DFT results

Formula & Space group & Case & Theory & Remark & Net moment [μB/atom] \\
\hline
CoMn₇ & No. 225 & - & HSE & doubtful & 3.93 \\
PdNi2Al & P4/mmm & at 7.5 GPa & r²SCAN & - & 0.21 \\
Co₃InN & No. 221 & - & LDA (VWN) & - & 0.44 \\
NbAgCo4 & F-43m & - & r²SCAN+SOC & doubtful & 0.90 \\